r2SCAN+rVV10 gives C4H8F4MoN2O4Zn (P3_121, #152) an energy above the ground-state hull of 142 meV atom⁻¹, an energy of cohesion of 4.52 eV atom⁻¹ and a mass density of 2.69 g/cc.

r2SCAN+rVV10 predicts that HgCd2Te2Se (Cmc2_1, #36) has a number of 5d electrons per mercury atom in filled states of 10, a band center ε_5d − E_VBM of occupied Hg states of -6.61 eV, a number of 4d electrons per cadmium atom in filled states of 10, a band center ε_4d − E_VBM of occupied Cd states of -8.33 eV, a number of 5s electrons per tellurium atom in filled states of 1.9 and a band center ε_5s − E_VBM of occupied Te states of -10.90 eV.

r2SCAN shifted to the HSE06 gap predicts that SrTe2F11 (Ibam, #72) has a RI at 589 nm (along a) of 2.87, a nb(589 nm) of 4.66 and a refractive index nc at 589 nm of 1.54.

r2SCAN meta-GGA gives PrMgPt (P-62m, #189) a Bader partial charge averaged over Pr sites of 1.41 e, a Bader partial charge averaged over Mg sites of 1.39 e and a Bader partial charge averaged over Pt sites of -2.80 e.

r2SCAN meta-GGA gives LiScAs2O7 (C2) a number of 2p electrons per oxygen atom in filled states of 5.0 and a band center ε_2p − E_VBM of occupied O states of -2.09 eV.

r2SCAN meta-GGA predicts that Sc4PtCu2Zn (R-3m, #166) has an imaginary part of the interband dielectric function at 3 eV of 7.4 and an imaginary part of the interband dielectric function at 5 eV of 10.

r2SCAN+rVV10 predicts that Ba8Pd3Pt (R-3m) has an imaginary part of the interband dielectric function at 0.5 eV of 37, an imaginary part of the interband dielectric function at 0.75 eV of 23, an imaginary part of the interband dielectric function at 1 eV of 18, an imaginary part of the interband dielectric function at 1.25 eV of 14, an imaginary part of the interband dielectric function at 1.5 eV of 11 and an imaginary part of the interband dielectric function at 2 eV of 10.

r2SCAN+rVV10 predicts that K2TcI2Br4 (C2/m, #12) has an electron density-of-states effective mass of 3.7 m₀, an effective density of states in the conduction band at 300 K of 1.8e+20 per cm³, an energy offset of the next same-spin conduction band of 0.00 eV, a hole mass of 4.9 m₀, a hole density-of-states effective mass of 8.8 m₀ and a hole effective density of states (Nv) at 300 K of 6.5e+20 per cm³.